- MoGe2 [Pnma], (001) surface, 17.1 Å film: LDA WF 4.24 eV
- silver tantalate [R-3c], (11-20) facet, 8.2 Å thick: PBEsol E_vac − E_CBM 4.06 eV